DFT results

When Ba on Hf's site next to Ta on Hf's site in monoclinic HfO2 (P21/c) (charge -2, spin 1/2, about C1 symmetry, nucleus: O with 1 Hf at 1.99 Å, 1 Ta at 1.99 Å and 1 Ba at 2.55 Å, 1.99 Å from the atom with the most spin) is calculated with r2SCAN on HSE06 geometries (remark: in a test radical the isotropic part was over 25% off the all-electron value), the ¹⁷O Fermi contact term is 1.46 MHz and the uniaxial hyperfine constant b of the oxygen-17 nucleus (A∥ = a + 2b) is -3.33 MHz. When an osmium atom occupying a zirconium lattice site in monoclinic zirconium dioxide (P2_1/c, monoclinic) (charge +2, spin 1, about C1 symmetry, nucleus: O with 1 Os at 1.88 Å and 2 Zr at 2.24 to 2.29 Å, 1.88 Å from the atom with the most spin) is calculated with hybrid DFT (HSE06), the ¹⁷O Fermi contact term is -8.17 MHz, the uniaxial hyperfine constant b of the oxygen-17 nucleus (A∥ = a + 2b) is -8.76 MHz, the eQV_zz/h at the ¹⁷O nucleus is -5.37 MHz, the η is 0.36, the site spin magnetisation (Voronoi-cell integration) is 0.146 electrons and the spin-up minus spin-down s occupation in the atom's PAW sphere is 0.003 electrons.